Computed values

[hybrid DFT (HSE06)] CdAlSiAs3 (C2221): calculated minimum direct energy gap = 1.91 eV
[r2SCAN+rVV10] In4SnS4 (Pa-3): average volume per atom = 26.6 Å³/atom
[hybrid DFT (HSE06)] spinel Cd2SiO4: calculated E_gap = 2.88 eV
[r2SCAN, of the electrons alone] triclinic Ni2P3S (P-1): n = 4.257, linear birefringence = 0.481
[DFT (r2SCAN)] tetragonal GePoO4 (I4_1/amd): highest Γ-point phonon frequency without LO–TO splitting = 837 cm⁻¹, Raman shift of the strongest line from 700 to 1400 cm⁻¹ = 814 cm⁻¹, dS/dΩ of the strongest Raman line within 700–1400 cm⁻¹ = 123.0 10⁻⁹ per cm and steradian, total Raman scattering efficiency in the 700–1400 cm⁻¹ range (excluding LO modes) = 190.2 10⁻⁹ per cm and steradian, peak area of the strongest Raman mode in the 700–1400 cm⁻¹ region normalized to the area of the entire spectrum = 14 %
[DFT (r2SCAN)] monoclinic Rh3Te4 (C2/m): lowest intraband plasma frequency over all polarization directions = 3.02 eV, highest Drude plasma frequency along any direction = 3.87 eV, √⟨v_F²⟩ = 5.08 10⁵ m/s, resistivity–mean free path product = 21.6 10⁻¹⁶ Ω m², ρλ along the best axis = 18.1 10⁻¹⁶ Ω m², ρ0λ along the worst transport axis = 28.7 10⁻¹⁶ Ω m²
[r2SCAN+rVV10 with independent particles and HSE06's gap, at long wavelengths] tetragonal Sr2SiP4 (I-42d): long-wavelength birefringence in the independent-particle approximation = 0.214, static refractive index in the independent-particle approximation = 2.96
[PET-MAD, harmonic, on a structure that the potential relaxed and DFT didn't] monoclinic Th2SiP6O21 (P2_1): lowest vibrational wavenumber among modes that double the unit cell (machine-learned force field, negative when imaginary) = 23 cm⁻¹, largest imaginary phonon frequency from a machine-learning potential (given as negative, 0 if none) = 0 cm⁻¹, highest phonon frequency from a machine-learned interatomic potential = 1251 cm⁻¹, average phonon frequency from a machine-learning interatomic potential = 504 cm⁻¹, upper edge divided by lower edge of the lowest-frequency gap in the phonon spectrum computed with a machine-learning force field (1 without a gap) = 1.02, zero-point energy from a machine-learned potential = 93.8 meV/atom
[r2SCAN+U] SrNiO2 (Cmcm): net magnetization = 0.00 μ_B/atom
[r2SCAN+rVV10, from the Fermi surface] hexagonal LaZnSn (P6_3/mmc): average unscreened plasma frequency = 1.64 eV
[r2SCAN+rVV10] orthorhombic GeS2 (Fdd2): static dielectric constant κ = 7.0
[DFT (r2SCAN)] tetragonal K4BaP2Se (I4/mcm): theoretical density = 2.85 g/cc, decomposition energy (negative if stable) = 72 meV/atom, atomisation energy per atom = 2.74 eV atom⁻¹